Calculated properties

bare Ir(111) surface, Co atom (in C2CoNO3; bonded to 2 C and N, and to 2 Ir of the surface) of reacted Co(CO)3(NO) (split into C2CoNO3 (on Ir) and CO (on Ir)), coverage 0.98 per nm² by RPBE ΔSCF on r²SCAN+rVV10 geometries (remark: not checked against measurements; other products may be lower; less sure for a transition metal in a compound) → core-level Co 2p3/2 binding-energy shift (relative to Co bonded to N and 3 C in gaseous Co(CO)3(NO), after adding the adsorbate-free surface's work function) -3.28 eV
bare Co(0001) surface, surface Co atom (bonded to 9 Co, and to S of the adsorbate; 0.1 Å above the adsorbate-free surface's top heavy atom; one of 2 alike) beside intact adsorbed H2S, coverage 1.19 per nm² by r²SCAN ΔSCF on r²SCAN+rVV10 geometries (remark: at best metastable, as a reacted form is lower; about the mean of a spin-split line) → core-level Co 2p3/2 binding-energy shift (relative to the substrate's own line) -0.10 eV, initial-state part of the Co 2p3/2 shift (relative to the substrate's own line) -0.21 eV, final-state (screening) part of the Co 2p3/2 shift (relative to the substrate's own line) 0.11 eV
pristine NiSi(010) in the Pnma setting with b as the smallest lattice parameter, Co atom (bonded to H and 6 C, and to 2 Si of the surface) of intact adsorbed CoCp2, coverage 0.89 per nm² by PBEsol ΔSCF on r²SCAN+rVV10 geometries (remark: not checked against measurements; the thin slab distorts; the surface is metastable, as it has a lower form; partly dissociated, with a bond stretched by over 18%; a bond of the surface opens; less sure for a transition metal in a compound) → core-level Co 2p3/2 binding-energy shift (relative to Co bonded to 7 C in gaseous CoCp(CO)2, after adding the adsorbate-free surface's work function) -3.02 eV
bare Rh(111) surface, Co atom (in C5H5Co; bonded to 5 C, and to 3 Rh of the surface) of the adsorbed product of the step Co(C5H5)(CO)* → Co(C5H5)* + CO* (earlier: CoCp(CO)2 dissociates at its bond to CO), coverage 1.01 per nm² by r²SCAN ΔSCF on r²SCAN+rVV10 geometries (remark: not checked against measurements; may be in another magnetic state; the product may have lower forms; less sure for a transition metal in a compound) → core-level Co 2p3/2 binding-energy shift (relative to Co bonded to 7 C in gaseous CoCp(CO)2, after adding the adsorbate-free surface's work function) -3.04 eV, initial-state part of the Co 2p3/2 shift (relative to Co bonded to 7 C in gaseous CoCp(CO)2, after adding the adsorbate-free surface's work function) 0.35 eV, final-state (screening) part of the Co 2p3/2 shift (relative to Co bonded to 7 C in gaseous CoCp(CO)2, after adding the adsorbate-free surface's work function) -3.39 eV
NH₂/NH-terminated β-Si₃N₄(0001) with 6.0 NH₂ nm⁻² and 6.0 NH nm⁻², Co atom (in C2CoNO3; bonded to N and 2 C, and to N of the surface) of the adsorbed product of the step Co(CO)3(NO) → Co(CO)2(NO)* + CO, coverage 0.67 per nm² by PBEsol ΔSCF on r²SCAN+rVV10 geometries (remark: not checked against measurements; the product may have lower forms; less sure, as electrons probably drifted into a level that the hole pulls down; less sure for a transition metal in a compound) → core-level Co 2p3/2 binding-energy shift (relative to Co bonded to N and 3 C in gaseous Co(CO)3(NO)) -3.16 eV